Within TASK, a near-interface C_Si defect in SiO2/4H-SiC(1-100) (interface 1, 2.0 Å deep in SiC (4H polytype), site with C coordination number 4) (remark: one site in one model; shallow levels aren't counted) is found to have a stable charge state at the VBM of 4H-SiC of 1 e and a stable charge state at the CBM of 4H-SiC of -1 e.